Within r2SCAN with HSE06 band edges, hydrogen at an interstitial site in calcium-ferrite-type Co2CaO4 is found to have an unpaired electron number in the q = +1 state of 0.00 and an unpaired electron number in the q = 0 state of 1.

Within r2SCAN, the (1 0 1) surface plane of ordered K0.75Li0.25Si (space group Pnma, No. 62) (terminated by 2 K, with K beneath) is found to have a surface energy σ of 0.34 J/m².

A neutral As vacancy in Cr3AsN (space group I4/mcm) (As-rich) was studied in r2SCAN (remark: ends as Cr on As's site beside a vacancy of Cr), where its unrelaxed E_form equals 3.28 eV and its total moment difference (final − initial) equals 3.4 μB.

The (0 0 1) surface plane of Au7Rb3 (space group Cmmm, No. 65) (terminated by a half layer of Rb2Au, with 2 Au beneath) was studied in r2SCAN, where its WF equals 2.83 eV.